{"compound": "an O vacancy in amorphous In-Ga-Zn oxide (In:Ga:Zn = 4:1:1)", "method": "HSE06", "remark": "a learned potential made the glass; not checked against measurements", "standard deviation over samples of the long-range migration barrier from the deepest site (charge +2) [eV]": 0.19}
{"compound": "oxygen vacancy in amorphous In–Ga–Zn–O (In:Ga:Zn = 10:1:1)", "method": "r²SCAN", "remark": "a learned potential made the glass; not checked against measurements", "standard deviation over samples of the long-range migration barrier from the deepest site (charge +2) [eV]": 0.18}
{"compound": "interstitial hydrogen in amorphous indium tin zinc oxide (In:Sn:Zn = 1:1:1)", "method": "HSE06 (relaxed in HSE06)", "remark": "a learned potential made the glass; the activation energy is too high, to judge by measurements on In-Ga-Zn oxides", "standard deviation over samples of the long-range migration barrier from the deepest site (charge +1) [eV]": 0.19}
{"compound": "interstitial hydrogen in amorphous indium gallium zinc oxide (In:Ga:Zn = 5:1:6)", "method": "r²SCAN", "remark": "a learned potential made the glass; the activation energy is too high, to judge by measurements", "standard deviation over samples of the long-range migration barrier from the deepest site (charge +1) [eV]": 0.13}